amorphous Al₂O₃ surface bearing 7.2 OH groups per nm², reaction O-H* + MoO2Cl2 → O-MoO2Cl* + HCl at a full inhibitor layer of phenol (bound by phenol + OH* → C6H5O* + H2O; 3.6 per nm²), 1.11 nm² of surface per supercell / optB88-vdW//r²SCAN+rVV10 (remark: not checked against measurements; one patch of a glass that a learned potential made; the slab has a lower form) / reaction energy (from the separated reactants to the adsorbed products): 0.15 eV
low-density a-InGaZnO₄ (ρ = 5.53 g/cm³), O atom (bonded to 4 In; 3.57 Å from the defect) at an O vacancy holding one H (charge -1; as H on metal; the missing O was bonded to 1 In and 2 Zn; nearest metals Zn at 1.2 Å, In at 1.9 Å, Zn at 2.1 Å, Ga at 3.1 Å and Zn at 3.7 Å) / DFT (r2SCAN) (remark: such values missed their lab check; a learned potential made the glass; metals trap two of the electrons, and in HSE06 such forms are almost never as stable as charge +1; includes a lasting rearrangement of the glass) / quadrupole coupling C_Q of ¹⁷O: -3.41 MHz / field-gradient asymmetry η: 0.34
trifluoroacetylacetone (enol) adsorbed on amorphous HfO2 with 6.7 OH per nm², coverage 0.84 per nm², reacted: split into C5H4O2F3 (on Hf) and H (on O), 1 O-H bond opened / r²SCAN+rVV10 (remark: not checked against measurements; one small patch, and a learned potential made the glass; other products may be lower) / reactive adsorption energy from the gas (negative if exothermic): -2.04 eV
Si(110) slab with every first-layer Si singly terminated by H, O atom (in C2H5O2; bonded to H and C) of reacted acetic acid (turned into C2H5O2 (with H from the slab, on Si)), surface coverage 0.80 nm⁻² / HSE06 ΔSCF on r²SCAN+rVV10 geometries (remark: not checked against measurements; other products may be lower) / core-level O 1s binding-energy shift (relative to O bonded to H and C in gaseous AcOH): -2.57 eV